Computed values

NbW3Se5Te3 (space group Cm) by r2SCAN+rVV10 → N(E) within ~0.4 eV of E$_{F}$ 0.408 states/eV per atom
Hf$_{2}$Fe$_{3}$Sn (space group No. 194) by PBEsol → N(E) within ~0.4 eV of E$_{F}$ 0.673 states/eV per atom, near-E$_{F}$ spin polarization -9.58 %, Hill shear modulus 85.41 GPa, E$_{Hill}$ 220.0 GPa, elastic stiffness constant C$_{11}$ 320.4 GPa, elastic stiffness constant C$_{12}$ 91.07 GPa
AgF2 (space group Immm) by LDA → N(E) within ~0.4 eV of E$_{F}$ 0.696 states/eV per atom
Hf$_{4}$Mn (space group No. 87) by MS0 → N(E) within ~0.4 eV of E$_{F}$ 0.929 states/eV per atom
Hf$_{2}$SnSb$_{3}$ (space group No. 115), neutral Sb monovacancy (5-fold site), 24-atom simulation cell by PBEsol → N(E) within ~0.4 eV of E$_{F}$ 0.397 states/eV per atom
ordered ScP$_{0.5}$As$_{0.5}$ (space group No. 166) by r2SCAN → N(E) within ~0.4 eV of E$_{F}$ 0.117 states/eV per atom
Au$_{2}$Ag (space group No. 139), Li on the Ag site, 1/9 substitution by r2SCAN+SOC → N(E) within ~0.4 eV of E$_{F}$ 0.268 states/eV per atom
Ca$_{4}$Ir(001) surface (space group No. 141), film thickness 8.1 Å by vdW-DF → N(E) within ~0.4 eV of E$_{F}$ 0.575 states/eV per atom
Be$_{12}$W (space group No. 139), neutral Be monovacancy (12-fold site), 52-atom simulation cell by r2SCAN → N(E) within ~0.4 eV of E$_{F}$ 0.150 states/eV per atom
Al$_{3}$N$_{2}$As (space group No. 156), neutral interstitial Al, 48-atom simulation cell by LDA → N(E) within ~0.4 eV of E$_{F}$ 0.135 states/eV per atom
Ga$_{3}$Al$_{3}$P$_{5}$Sb (space group No. 156) by PBEsol → N(E) within ~0.4 eV of E$_{F}$ 0.089 states/eV per atom
Mo$_{2}$Co$_{5}$Rh (space group No. 38) by HSE06 → N(E) within ~0.4 eV of E$_{F}$ 0.523 states/eV per atom, near-E$_{F}$ spin polarization 7.91 %, highest spin moment of any atom 1.708 μ_B
Ta$_{8}$Mo (space group No. 139), neutral H interstitial, 27-atom simulation cell by rev-vdW-DF2 → N(E) within ~0.4 eV of E$_{F}$ 1.101 states/eV per atom
TaTi$_{3}$V$_{6}$W$_{2}$ (space group No. 160) by vdW-DF2 → N(E) within ~0.4 eV of E$_{F}$ 1.512 states/eV per atom
CrTaC$_{2}$ (space group No. 166), Mn on the Cr site, 14.3% Mn-doped by PBEsol → N(E) within ~0.4 eV of E$_{F}$ 0.547 states/eV per atom, near-E$_{F}$ spin polarization 27.84 %, net magnetic moment of the simulation cell (spin only) 11.15 μ_B, highest spin moment of any atom 1.932 μ_B
La$_{3}$Ni$_{3}$Ge$_{2}$ (space group No. 63) by optB88-vdW → N(E) within ~0.4 eV of E$_{F}$ 0.823 states/eV per atom